Calculated properties

| crystal | case | functional | remark | theoretical mean energy of the minority-spin Sn s level in the gap (above the valence band edge) [eV] | theoretical bottom of the minority-spin Sn s level in the gap (above the valence band edge) [eV] | theoretical top of the minority-spin Sn s level in the gap (above the valence band edge) [eV] | filling of the minority-spin Sn s level in the gap [%] | share on Sn of the minority-spin Sn s level in the gap [%] |
|---|---|---|---|---|---|---|---|---|
| Sn-substituted AlN (P63mc, Al-site dopant fraction 2.78%, dopant concentration 1.3×10²¹ cm⁻³) | periodic dopants in charge state q = 0, undoped lattice parameters from r2SCAN, w/o SOC | TASK on r2SCAN geometries | not checked against measurements | 4.98 | 4.77 | 5.07 | 0.0 | 31 |